First-principles data

Formula	Symmetry	System	Functional	Remark	Mean lattice thermal conductivity at 300 K by the Boltzmann equation in HSE06 [W/(m K)]	Lattice thermal conductivity in its worst direction at 300 K by the Boltzmann equation in HSE06 [W/(m K)]	Ratio of the best direction's lattice thermal conductivity to the worst's at 300 K by the Boltzmann equation in HSE06	Mean lattice thermal conductivity in HSE06 at 300 K in grains of 50 nm [W/(m K)]
IrV(BO3)2	R-3	temperature: 300, grain: 50	Boltzmann equation in the hybrid HSE06	without scattering by spins	41.22	29.92	1.57	13.2